Calculated properties

* MgAg2SiSe4 (I-42m): r2SCAN lowest optical phonon at the zone centre (negative if imaginary) 38.68 cm⁻¹